Calculated properties

* vanadium trialuminide (space group I4/mmm), randomly distributed V vacancies, D022 structure, 6.2 per 100 lattice sites, or 25% of the V sites: GGA-PBEsol smallest nearest-neighbour separation between vanadium atoms 3.71 Å, minimum V–Al nearest-neighbor distance 2.63 Å, smallest nearest-neighbour separation between aluminum atoms 2.60 Å